Task: estimate the r2SCAN meta-GGA result for the (100) surface of Zr2Ni21B6 (Fm-3m) (no spin).
Answer: surface formation energy 2.7 J/m^2

Q: What does r2SCAN meta-GGA give for the (11-1) surface of In2SiTe6 (C2/c)?
A: The surface formation energy is 0.1 J/m^2.

Task: estimate the r2SCAN meta-GGA result for the (103) surface of Gd5Pd2Sb (I4/mcm).
Answer: surface formation energy 1.0 J/m^2

Q: What does r2SCAN+U give for the (110) surface of CrFeMgO4 (Imma)?
A: The surface formation energy is 1.5 J/m^2.

Task: estimate the r2SCAN meta-GGA result for the (10-11) surface of Ag3FS (R3).
Answer: surface formation energy 0.3 J/m^2

Q: What does r2SCAN meta-GGA give for the (010) surface of MoN3Y (C2/c)?
A: The surface formation energy is 1.1 J/m^2.

Q: What does r2SCAN meta-GGA give for the (110) surface of La2Pd9Ti (P4/mmm)?
A: The surface formation energy is 1.4 J/m^2.

Q: What does r2SCAN+rVV10 give for the (010) surface of NbPtTe5 (Cmcm)?
A: The surface formation energy is 0.2 J/m^2.